Calculated properties

AlGa2N3 (Cc), under biaxial strain of -3% in the (001) plane | PET-MAD-S 1.6 (machine-learned potential) | volume: 11 Å³ per atom
lanthanum niobate (I4_1/a), under biaxial strain of +1% in the (001) plane | DFT-PBE | lattice constant a: 5.483 Å | lattice constant c: 11.62 Å | density: 5.623 g/cm³ | mean distance to the nearest neighbour: 1.985 Å | shortest distance from O to its first shell of neighbours: 1.878 Å | longest distance from O to its first shell of neighbours: 1.878 Å [expt.: unstrained LaNbO4 (monoclinic, C2/c): density = 5.906 g/cm³ (powder, X-ray density, XRD unit cell)]